When AlGa2SbAs2 (I-4m2) is calculated with PET-MAD-S 1.6 (machine-learned potential) (remark: without LO-TO splitting), the top optical phonon is 361 cm-1.

When Al3InO6 (Pm) is calculated with PBE, the hole mass (harmonic mean over directions) is 3.025 m_e.

We ran HSE06 on a two-dimensional crystal of antimony oxysulfide and found that its electron affinity is 3.18 eV.

We ran MACE-MPA-0+D3(BJ) (machine-learned potential) on InGaPSb (P3m1) (-2.4% biaxial strain in the (0001) plane) and found that its volume is 26.3 Å³/atom.